Computed values

We ran rev-vdW-DF2//r2SCAN+rVV10 on the etch step *Ir + *OH + HF(g) → *Ir-F + H2O(g) (HF turning OH into H2O; once the site has reacted with 1 HF) on Ir(111), with a quarter layer of O in fcc hollows (2×2) (A = 1.02 nm² per surface cell) (remark: not checked against measurements) and found that its reactant adsorption energy before reaction (negative means binding) is -0.34 eV, its ΔE (separated reactants → separated products) is 0.23 eV, its energy change from the separated reactants to the products as adsorbed, desorption not included is -1.02 eV and its energy change on desorption of the gaseous product is 1.24 eV. We ran r2SCAN-D4//ωB97X-D3(BJ) on the gas-phase dissociation WCp2 → WCp + Cp (remark: not checked against measurements; a ground state's spin is unsure; a structure keeps a stray imaginary mode) and found that its bond dissociation energy at 0 K is 5.70 eV. We ran r²SCAN on an In atom (bonded to 5 O; 3.22 Å from the defect) at interstitial H (charge -1; as H on metal; nearest metals In at 1.9 Å, In at 1.9 Å, Ga at 2.8 Å, Ga at 2.9 Å and In at 3.2 Å) in amorphous In-Ga-Zn oxide (In:Ga:Zn = 4:2:3) (remark: not checked against measurements; a learned potential made the glass; usually not the lowest form at this charge; without the cell's charged background, about 0.2 eV higher per unit of positive charge; with the core hole its sign may differ) and found that its In 1s binding energy shift in the initial-state approximation, relative to the In mean in the pristine film is -0.27 eV and its defect-induced initial-state shift in the In 1s binding energy of the same atom is -0.08 eV. We ran HSE on an O vacancy (charge +1; the missing O was bonded to 2 Ga and 1 Zn; nearest metals Ga at 1.8 Å, Zn at 2.5 Å, Ga at 2.7 Å, Zn at 3.6 Å and Ga at 3.7 Å) in amorphous Ga-Zn-O with Ga:Zn = 1:1 (remark: not checked against measurements; a learned potential made the glass) and found that its E(q) − [E(q+1) + E(q−1)]/2 (positive means charge state q is never stable) is 0.66 eV.